PBEsol on r²SCAN+rVV10 geometries predicts that a freestanding (011)-oriented ZrO2 thin film 8 cation layers thick, cut from the ferroelectric orthorhombic Pca2_1 phase (polarization along c, fluorine substituted for oxygen 2:1 on both surfaces, 3 O replaced per surface per 38 Å² cell) (remark: not checked against measurements) has a ΔE_vac (P+ surface minus P− surface) of -0.32 eV.